First-principles data

* La2BiTaO7 (space group Cmcm): r2SCAN+rVV10 energy separation to the next conduction band at the CBM 1.16 eV, smallest separation ΔE_min to the next band for near-edge hole states 0.32 eV, mh* along the lightest direction 1.20 m0, effective hole mass mh* along the direction of largest mass 3.42 m0, depth of the highest opposite-spin valence state below the valence band maximum 0.00 eV, splitting between the top two valence bands at the VBM 0.46 eV
* TlAl3B4O12 (space group #15): r2SCAN+rVV10 energy separation to the next conduction band at the CBM 0.50 eV, smallest separation ΔE_min to the next band for near-edge hole states 0.01 eV, mh* along the lightest direction 3.52 m0, effective hole mass mh* along the direction of largest mass 40.52 m0, depth of the highest opposite-spin valence state below the valence band maximum 0.00 eV, splitting between the top two valence bands at the VBM 0.25 eV
* MoY6H6O6 (space group #148): r2SCAN+rVV10 energy separation to the next conduction band at the CBM 1.25 eV, smallest separation ΔE_min to the next band for near-edge hole states 0.01 eV, mh* along the lightest direction 5.44 m0, effective hole mass mh* along the direction of largest mass 5.53 m0, depth of the highest opposite-spin valence state below the valence band maximum 0.00 eV, splitting between the top two valence bands at the VBM 0.14 eV
* BeNa2SiSe4 (space group #15): r2SCAN meta-GGA energy separation to the next conduction band at the CBM 0.05 eV, smallest separation ΔE_min to the next band for near-edge hole states 0.00 eV, mh* along the lightest direction 0.70 m0, effective hole mass mh* along the direction of largest mass 48.87 m0, depth of the highest opposite-spin valence state below the valence band maximum 0.00 eV, splitting between the top two valence bands at the VBM 0.03 eV
* CaC2-type BaO2: r2SCAN meta-GGA energy separation to the next conduction band at the CBM 2.29 eV, smallest separation ΔE_min to the next band for near-edge hole states 0.00 eV, mh* along the lightest direction 1.48 m0, effective hole mass mh* along the direction of largest mass 5.81 m0, depth of the highest opposite-spin valence state below the valence band maximum 0.00 eV, splitting between the top two valence bands at the VBM 0.00 eV
* Be3Zn2MgS6 (space group #7): r2SCAN meta-GGA energy separation to the next conduction band at the CBM 0.25 eV, smallest separation ΔE_min to the next band for near-edge hole states 0.00 eV, mh* along the lightest direction 0.84 m0, effective hole mass mh* along the direction of largest mass 1.73 m0, depth of the highest opposite-spin valence state below the valence band maximum 0.00 eV, splitting between the top two valence bands at the VBM 0.03 eV
* CaTe (space group #194): r2SCAN+rVV10 energy separation to the next conduction band at the CBM 0.44 eV, smallest separation ΔE_min to the next band for near-edge hole states 0.91 eV, mh* along the lightest direction 0.20 m0, effective hole mass mh* along the direction of largest mass 0.75 m0, depth of the highest opposite-spin valence state below the valence band maximum 0.00 eV, splitting between the top two valence bands at the VBM 1.06 eV
* AlLaSrO4 (space group #107): r2SCAN meta-GGA energy separation to the next conduction band at the CBM 1.73 eV, smallest separation ΔE_min to the next band for near-edge hole states 0.16 eV, mh* along the lightest direction 1.41 m0, effective hole mass mh* along the direction of largest mass 2.33 m0, depth of the highest opposite-spin valence state below the valence band maximum 0.00 eV, splitting between the top two valence bands at the VBM 0.72 eV
* NaCl-type LiI: r2SCAN+rVV10 energy separation to the next conduction band at the CBM 0.92 eV, smallest separation ΔE_min to the next band for near-edge hole states 0.00 eV, mh* along the lightest direction 1.04 m0, effective hole mass mh* along the direction of largest mass 1.04 m0, depth of the highest opposite-spin valence state below the valence band maximum 0.00 eV, splitting between the top two valence bands at the VBM 0.20 eV
* VAg2KO4 (space group #140): r2SCAN+rVV10 energy separation to the next conduction band at the CBM 1.28 eV, smallest separation ΔE_min to the next band for near-edge hole states 0.00 eV, mh* along the lightest direction 3.81 m0, effective hole mass mh* along the direction of largest mass 4.40 m0, depth of the highest opposite-spin valence state below the valence band maximum 0.00 eV, splitting between the top two valence bands at the VBM 0.00 eV
* VAg2CsO4 (space group #121): r2SCAN+rVV10 energy separation to the next conduction band at the CBM 1.16 eV, smallest separation ΔE_min to the next band for near-edge hole states 0.45 eV, mh* along the lightest direction 0.87 m0, effective hole mass mh* along the direction of largest mass 2.29 m0, depth of the highest opposite-spin valence state below the valence band maximum 0.00 eV, splitting between the top two valence bands at the VBM 0.76 eV
* Zn(OH)Cl (space group P63mc): r2SCAN+rVV10 energy separation to the next conduction band at the CBM 2.10 eV, smallest separation ΔE_min to the next band for near-edge hole states 0.00 eV, mh* along the lightest direction 2.02 m0, effective hole mass mh* along the direction of largest mass 16.23 m0, depth of the highest opposite-spin valence state below the valence band maximum 0.00 eV, splitting between the top two valence bands at the VBM 0.00 eV
* YPr2Na3O6 (space group #70): r2SCAN+rVV10 energy separation to the next conduction band at the CBM 0.12 eV, smallest separation ΔE_min to the next band for near-edge hole states 0.00 eV, mh* along the lightest direction 0.67 m0, effective hole mass mh* along the direction of largest mass 39.35 m0, depth of the highest opposite-spin valence state below the valence band maximum 0.00 eV, splitting between the top two valence bands at the VBM 0.00 eV
* Be2ZnS3 (space group #169): r2SCAN meta-GGA energy separation to the next conduction band at the CBM 0.04 eV, smallest separation ΔE_min to the next band for near-edge hole states 0.00 eV, mh* along the lightest direction 1.12 m0, effective hole mass mh* along the direction of largest mass 1.41 m0, depth of the highest opposite-spin valence state below the valence band maximum 0.00 eV, splitting between the top two valence bands at the VBM 0.00 eV
* CsRb2KTe2O6 (space group #147): r2SCAN+rVV10 energy separation to the next conduction band at the CBM 0.91 eV, smallest separation ΔE_min to the next band for near-edge hole states 0.33 eV, mh* along the lightest direction 1.09 m0, effective hole mass mh* along the direction of largest mass 2.31 m0, depth of the highest opposite-spin valence state below the valence band maximum 0.00 eV, splitting between the top two valence bands at the VBM 0.53 eV
* Zn2GeO4 (space group R-3): r2SCAN+rVV10 energy separation to the next conduction band at the CBM 2.87 eV, smallest separation ΔE_min to the next band for near-edge hole states 0.00 eV, mh* along the lightest direction 2.31 m0, effective hole mass mh* along the direction of largest mass 19.83 m0, depth of the highest opposite-spin valence state below the valence band maximum 0.00 eV, splitting between the top two valence bands at the VBM 0.04 eV